DFT results

* Sn2Fe (space group #69), [001] axis strained by +2%, remaining dimensions unchanged: PBE density of states within about 0.4 eV of the Fermi level 0.592 states/eV per atom, largest spin moment on one atom 1.938 μB, energy relative to the unstrained cell 4.122 meV/atom, uniaxial stress, positive in tension 3.305 GPa [experiment: unstrained Sn2Fe (tetragonal, I4/mcm): ordered moment 1.6 μB (for Fe, neutron diffraction)]